DFT results

| formula | method | shortest Ta–N bond length between adsorbate and surface [Å] | nearest-neighbor distance from adsorbate Ta to surface Ta [Å] | shortest C–Ta bond length between adsorbate and surface [Å] | shortest Cl–Ta bond length between adsorbate and surface [Å] | longest tantalum-carbon bond length in the adsorbate [Å] | longest tantalum-chlorine bond length in the adsorbate [Å] |
|---|---|---|---|---|---|---|---|
| Ta(CH2)(CH3)2Cl2 adsorbed on the N-terminated (10-11) surface of ε-TaN | rev-vdW-DF2 | 1.98 | 3.13 | 2.33 | 2.50 | 2.19 | 2.72 |